{"formula": "Cs₂SnTe₅", "sg": "I4/mcm", "xc": "r2SCAN+rVV10", "volume per atom [Å³/atom]": 39.5}
{"formula": "wurtzite-stannite copper cadmium germanium sulfide", "sg": "Pmn2₁", "xc": "r²SCAN", "electronic dielectric permittivity εel (r2SCAN meta-GGA)": 7.85}